At the SG4 level, Ni2CuTe4S2 [Cm] (remark: doubtful: it includes the strain energy of another functional's geometry) shows a mixing energy relative to Ni2CuTe6 and Ni2CuS6 in the C2/m structure of 22.50 meV per atom. At the HISS+SOC level, Ni2CuTeS5 [Cm] (remark: doubtful: it includes the strain energy of another functional's geometry) shows a mixing energy relative to Ni2CuTe6 and Ni2CuS6 in the C2/m structure of 184.3 meV per atom.